Computed values

According to r2SCAN+rVV10, Li2Sb4S7 (P-1) has an average QTAIM atomic volume of Li of 4.1 Å³, an average QTAIM atomic volume of Sb of 21.8 Å³ and an average QTAIM atomic volume of S of 30.2 Å³.
According to r2SCAN+U+rVV10, alpha-CoC2O4·2H2O has an average QTAIM atomic volume of Co of 9.5 Å³, an average QTAIM atomic volume of H of 1.7 Å³, an average QTAIM atomic volume of C of 5.0 Å³ and an average QTAIM atomic volume of O of 15.0 Å³.
According to DFT (r2SCAN), CuAg2ZnGa (Imm2) has an average QTAIM atomic volume of Cu of 13.7 Å³, an average QTAIM atomic volume of Ag of 17.4 Å³, an average QTAIM atomic volume of Zn of 13.8 Å³ and an average QTAIM atomic volume of Ga of 15.3 Å³.
At the DFT (r2SCAN) level, Li4MnPu3Se8 (R-3m) shows an average QTAIM atomic volume of Li of 4.1 Å³, an average QTAIM atomic volume of Mn of 13.1 Å³, an average QTAIM atomic volume of Pu of 20.5 Å³ and an average QTAIM atomic volume of Se of 34.9 Å³.
At the DFT (r2SCAN) level, Sr2La3PaN6 (C2/m) shows an average QTAIM atomic volume of Sr of 17.6 Å³, an average QTAIM atomic volume of La of 20.4 Å³, an average QTAIM atomic volume of Pa of 17.4 Å³ and an average QTAIM atomic volume of N of 17.2 Å³.
At the DFT (r2SCAN) level, YAg2Ga2 (I4/mmm) shows an average QTAIM atomic volume of Y of 17.2 Å³, an average QTAIM atomic volume of Ag of 20.9 Å³ and an average QTAIM atomic volume of Ga of 19.3 Å³.
At the DFT (r2SCAN) level, CoTi2S4 (C2/m) shows an average QTAIM atomic volume of Co of 10.3 Å³, an average QTAIM atomic volume of Ti of 9.0 Å³ and an average QTAIM atomic volume of S of 21.5 Å³.
At the r2SCAN+rVV10 level, C4H18N2O9P2Zn (P-1) shows an average QTAIM atomic volume of N of 10.7 Å³, an average QTAIM atomic volume of H of 4.1 Å³, an average QTAIM atomic volume of Zn of 10.9 Å³, an average QTAIM atomic volume of C of 8.7 Å³, an average QTAIM atomic volume of P of 2.8 Å³ and an average QTAIM atomic volume of O of 17.2 Å³.